DFT results

monoclinic AsO8TaY2 [Cm], -3% (100) biaxial strain; GGA-PBE; mean electron effective mass 1.77 m_e
tetragonal Ca2O6ScTa [I4/m]; r²SCAN (remark: doubtful); mean electron effective mass 0.90 m_e
trigonal MoO9W2 [P-3m1], uniaxial strain ε = +0.8% along [0001]; GGA-PBEsol (remark: doubtful: the gap is so narrow that the bands may be inverted); mean electron effective mass 0.22 m_e
monoclinic InN6Sc5 [P2/m], uniaxial strain ε = +1% along [010]; GGA-PBE; mean electron effective mass 0.29 m_e
tetragonal O9PbSr2Ti3 [P4/mmm], +1% biaxial strain parallel to (001), zero out-of-plane strain; r²SCAN; mean electron effective mass 0.67 m_e
YSc2Ga2N5 [Imm2], -1.6% uniaxial strain along [001]; LDA; mean electron effective mass 0.29 m_e
rhombohedral Al2GaInO6 [R3], +3% biaxial strain parallel to (0001), zero out-of-plane strain; PBE+D3; mean electron effective mass 0.26 m_e
monoclinic OS3Tl2Y2 [Pm], -1% (001) biaxial strain; GGA-PBEsol; mean electron effective mass 0.64 m_e
triclinic ordered Sn0.5Ge0.5S [P1]; r2SCAN+rVV10; mean electron effective mass 0.25 m_e
ottemannite S3Sn2, +2% (010) biaxial strain; r²SCAN; mean electron effective mass 0.78 m_e
cubic double perovskite MgSr2TeO6 [Fm-3m]; r²SCAN; mean electron effective mass 0.40 m_e
CdBr2, sheet, on the lattice of CdCl2; LDA; mean electron effective mass 0.34 m_e
tetragonal LaLiO6Ti2 [I-42m], under 3 GPa; r²SCAN (remark: doubtful); mean electron effective mass 0.77 m_e
monoclinic GeIn2O7Sn [Cm]; GGA-PBEsol; mean electron effective mass 0.22 m_e
tetragonal O2SnZn [P4mm], under 3 GPa; GLLB-SC; mean electron effective mass 0.52 m_e
cubic I2Sr [Fm-3m], +1.5% (001) biaxial strain; GLLB-SC (remark: doubtful); mean electron effective mass 0.52 m_e
trigonal ordered ZnSe0.5Te0.5 [P3m1]; LDA; mean electron effective mass 0.09 m_e
monoclinic ordered Sn0.25Si0.75O2 [P2/m], -0.8% (001) biaxial strain; GGA-PBE; mean electron effective mass 0.46 m_e
trigonal AlIn2N6Sc3 [P31m]; r²SCAN; mean electron effective mass 0.25 m_e
monoclinic Ge2N4Si [Pm], +2% (001) biaxial strain; PBE+D3(BJ); mean electron effective mass 0.34 m_e
Mg2Cd3HgTe6 [Cm], +2% biaxial strain in the (100) plane; GGA-PBE; mean electron effective mass 0.08 m_e
monoclinic ordered Sn0.125Si0.875C [Pm], +0.75% (001) biaxial strain; GFN1-xTB (tight binding); mean electron effective mass 0.60 m_e
monoclinic NbO8TaY2 [P2]; GGA-PBEsol; mean electron effective mass 3.02 m_e
GeZnO2 [P3m1]; r²SCAN (remark: doubtful: the gap is so narrow that the bands may be inverted); mean electron effective mass 0.87 m_e
TlCl [Pm-3m]; GGA-PBEsol; mean electron effective mass 0.21 m_e; vs measured: electron mass 0.56 m_e (polaron mass, low temperature, cyclotron resonance)
monoclinic ordered SnS1.25Se0.75 [Cm], -0.5% (001) biaxial strain; GGA-PBE; mean electron effective mass 0.39 m_e
rhombohedral Sb3ScSe2Te4 [R3m]; PBE+D3(BJ); mean electron effective mass 0.36 m_e
MgGeN2 [R-3m]; AM05 (remark: doubtful: the gap is so narrow that the bands may be inverted); mean electron effective mass 0.17 m_e
orthorhombic Br3NSc2 [Ibam], under 3 GPa; GGA-PBEsol (remark: doubtful); mean electron effective mass 1.58 m_e
W3S4Se2, sheet, +2.4% biaxial strain in its plane; GGA-PBEsol; mean electron effective mass 0.29 m_e
2H-S2W [P6_3/mmc], uniaxial strain ε = -2.25% along [11-20]; LDA (VWN) (remark: doubtful); mean electron effective mass 0.50 m_e
GeSnO4 [F-43m]; r²SCAN; mean electron effective mass 0.32 m_e